Simulation summary

At the r²SCAN+D3(BJ) level, a sheet of 3R-MoS2 [R3m] (3 layers) shows a mean distance to the nearest neighbour of 2.401 Å, a height between the outermost atoms of 15.43 Å and a mean spacing of the layers of 6.159 Å.